compound, space group, case, theory, result
HfZrPdS6, P1, +2% (010) biaxial strain, r²SCAN+D3(BJ), m_e* 0.44 m_0
In2Ga2PAs3, F-43m, -, r2SCAN, bulk elastic modulus 66 GPa
Sc6In2ON, P4/mmm, -, r²SCAN+rVV10, average volume per atom 17.5 Å3/atom
MgLa2CoCu, P4/mmm, constrained to the MgLa2CoAg lattice, mBEEF, total magnetic moment per atom 0.00 μB/atom
V3CoNi3Si5, R3m, -, PBEsol, crystallographic density D_x 5.558 g/cm3; average nearest-neighbor distance 2.305 Å; lattice constant a 3.773 Å; lattice constant c 38.42 Å; average distance from the Co site to its 8 nearest neighbors 2.318 Å
ThBi, Pm-3m, -, PET-MAD-S 1.6 (machine-learned potential), longitudinal sound speed in the polycrystalline material 2.682 km/s; S-wave velocity of the polycrystalline material 1.078 km/s; Debye temperature from elastic constants 116.2 K
CoPt5Zn4, P4/mmm, -0.5% biaxial strain in the (001) plane, r2SCAN, perpendicular strain ε_⊥ along the (001) normal 0.620 %
Y2Cu2Cd, Immm, -, PET-OMat-S (machine-learned potential), bulk elastic modulus 70 GPa